DFT results

Ba$_3$LaRh$_2$O$_9$ (P$\bar{3}$m1) by r²SCAN => intraband plasma frequency 1.20 eV, rms band velocity at the Fermi level 1.55 ×10⁵ m/s, ρλ 58.4 ×10⁻¹⁶ Ω m², minimum unscreened plasma frequency 0.96 eV, maximum plasma frequency 1.30 eV, resistivity–mean free path product along the best axis 53.4 ×10⁻¹⁶ Ω m²
LaRh$_5$SnP$_2$ (P4/mmm) by r²SCAN => intraband plasma frequency 3.96 eV, rms band velocity at the Fermi level 5.27 ×10⁵ m/s, ρλ 17.2 ×10⁻¹⁶ Ω m², minimum unscreened plasma frequency 3.31 eV, maximum plasma frequency 5.02 eV, resistivity–mean free path product along the best axis 11.5 ×10⁻¹⁶ Ω m²